First-principles data

Compound	Case	Method	Remark	Si 2p chemical shift from the average binding energy in the bulk-like region of the elemental Si [eV]
SiO2 on Si(001) under 1.5% biaxial tension	Si atom (bonded to 1 H at 1.47 Å and 3 O at 1.62 to 1.64 Å; 3.6 Å into the amorphous SiO2 from the interface) in a stack	r2SCAN ΔSCF on HSE06 geometries	atoms' shifts narrowly missed their lab check; one small model of the interface; the frozen core made Si's shifts 12% too large in test molecules; includes this model's interface dipole	3.79